Simulation summary

| crystal | space group | case | method | remark | result |
|---|---|---|---|---|---|
| amorphous InZnO_x (In/Zn = 2/1) | - | In atom (bonded to 6 O; 3.30 Å from the defect) at interstitial H (charge +1; as a hydroxyl; nearest metals In at 2.6 Å, In at 2.7 Å, In at 2.7 Å, Zn at 2.8 Å and In at 2.9 Å) | DFT-r2SCAN | not checked against measurements; a learned potential made the glass; includes a lasting rearrangement of the glass; without the cell's charged background, about 0.2 eV higher per unit of positive charge; with the core hole its sign may differ | initial-state In 1s binding-energy shift (relative to its element's mean in the defect-free film) -0.20 eV; initial-state In 1s binding-energy shift (relative to the same atom without the defect) -0.03 eV |
| a-In–Ga–Zn–O with cation ratio In:Ga:Zn = 4:1:1 | - | O atom (of a hydroxyl; neighbours Ga at 1.93 Å (which has 5 O), In at 2.25 Å (6 O); H at 0.971 Å; 0.97 Å from the defect) at interstitial H (charge +1; as a hydroxyl; nearest metals Ga at 2.3 Å, Ga at 2.6 Å, In at 2.7 Å, Zn at 3.2 Å and In at 3.2 Å) | HSE06 ΔSCF on r2SCAN geometries | a learned potential made the glass; without the cell's charged background, about 0.2 eV higher per unit of positive charge | core-level O 1s binding-energy shift (relative to its element's mean in the defect-free film) 1.49 eV |
| a-In–Ga–Zn–O with cation ratio In:Ga:Zn = 3:2:1 | - | O atom (bonded to 3 In and 1 Zn at 2.08 to 2.24 Å), quenched, defect-free, sample ID 4 | DFT-r2SCAN | such values missed their lab check; a learned potential made the glass | quadrupole coupling C_Q of ¹⁷O 3.41 MHz; field-gradient asymmetry η 0.42 |
| clean Ru(0001) surface | - | band of the C-H stretch of CH3 bonded to N (the 3rd highest in wavenumber of 4 such; 3 modes per cell) at the reacting site after the step Ti(NMe2)4 → Ti(NMe2)3* + NMe2*, lateral cell size 1.0 nm² | DFT-PBEsol | not checked against measurements; the product may have lower forms | infrared intensity (per cell, field normal to the surface) 0.3 km/mol |
| GaN (wurtzite), Ca content 8.33% and Nb content 4.17% of cation sites | - | zero stress, one Ga42Ca4Nb2N48 special quasirandom structure (SQS) | DFT-HSE06 | not checked against measurements | longitudinal sound speed along c at open circuit 7.50 km/s |
| w-AlN | - | S_N–Li_Al pair, charge 0, spin 1/2, about Cs symmetry, nucleus: Li with 3 N at 1.88 to 2.21 Å and 1 S at 2.17 Å, part of the defect, 2.21 Å from the atom with the most spin | PBEsol on HSE06 geometries | - | isotropic ⁷Li hyperfine coupling a -5.52 MHz; axial ⁷Li hyperfine coupling b (A∥ = a + 2b) 2.53 MHz; quadrupole coupling eQVzz/h of ⁷Li 0.39 MHz; net spin on the atom (in its Voronoi cell) 0.026 electrons |
| β-Ga2O3 | C2/m | v_O–Be_Ga pair, charge 0, spin 1/2, on the Ga site with 4 O at a mean 1.84 Å and the O site with 3 Ga at a mean 1.91 Å, about Cs symmetry, nucleus: Ga with 5 O at 1.93 to 2.07 Å, with the most spin, mean of 2 alike | DFT-HSE06 | this charge is never the stable one; the isotropic part lacks core polarization | principal ⁶⁹Ga hyperfine value (smallest in size) 1171 MHz; principal ⁶⁹Ga hyperfine value (middle in size) 1172 MHz; principal ⁶⁹Ga hyperfine value (largest in size) 1270 MHz |
| HF attack with H3O⁺ on the Ge-Ge bond of GeH(OH)2-GeH3 in aqueous solution (germanium cluster model) | - | reactants plus 3 explicit H2O, preformed etchant complex conc. 1 M, associative mechanism | ωB97M-V/C-PCM//B3LYP-D4 | this method missed its lab check; ωB97M-V's barriers for Ge and SiGe are far above those from measured etch rates | Gibbs energy barrier at 25 °C (largest rise from the reactants or any minimum reached first, even off the path) 181.1 kJ/mol; log10 of the Eyring rate per bond in s⁻¹ (25 °C, 1 mol/L of preassociated etchant) -18.9 |